Computed values

Calculations on an O vacancy with added 2 H near the interface of SiO2 on Si0.75Ge0.25(001) strained to Si (0.3 Å into the Si0.75Ge0.25 from interface 1) with HSE06 (remark: one site in one model) yield a net magnetic moment (spin only) in charge state +1 of 1 Bohr magnetons and a Hirshfeld spin moment of the Si atom carrying the most spin, charge state +1 of 0.47 Bohr magnetons.
With r2SCAN, we obtain for an O atom (bonded to 3 In and 1 Zn; 3.65 Å from the defect) at an O vacancy holding one H (charge +1; as H on metal; the missing O was bonded to 1 In and 3 Zn; nearest metals Zn at 2.0 Å, In at 2.2 Å, Zn at 2.3 Å, In at 3.0 Å and Zn at 3.1 Å) in a-InZnO (In:Zn = 1:1) (remark: such values missed their lab check; a learned potential made the glass; includes a lasting rearrangement of the glass) a ¹⁷O quadrupole coupling C_Q (eQV_zz/h) of 2.50 MHz and an electric-field-gradient (EFG) asymmetry η of 0.46.
With HSE06 on r²SCAN geometries, we obtain for a hydroxyl's O at interstitial H (charge -1; with two electrons trapped on metals) in glassy Ga2O3 (remark: such values missed their lab check; a learned potential made the glass; some sites may ionize in a larger cell; most sites include a lasting rearrangement of the glass) a ¹⁷O NMR quadrupolar coupling magnitude abs(C_Q), averaged over 34 sites of 6.39 MHz, a smallest absolute ¹⁷O NQCC (C_Q) of 34 oxygen sites of 3.87 MHz, a max abs(C_Q) of ¹⁷O over 34 sites of 8.07 MHz, a spread (1 s.d.) in the absolute value of the nuclear quadrupole coupling constant C_Q of ¹⁷O among 34 sites of 1.14 MHz, a ¹⁷O NQCC magnitude abs(C_Q), averaged over the 29 sites where it is bonded to 2 Ga of 6.51 MHz and a ¹⁷O NQCC magnitude abs(C_Q), averaged over the 3 sites where it is bonded to 3 Ga of 4.93 MHz.
With PBEsol at r²SCAN's lattice, we obtain for a defect pair of a H interstitial defect and an O substitutional on P in zinc-blende GaP [F-43m, #216] (charge +2, Cs symmetry, local vibrational mode: the 3rd highest of 4, a bend or wag of H across its bond to O) a harmonic wavenumber for a supercell of 64 lattice sites with single-k-point sampling of 601 cm-1.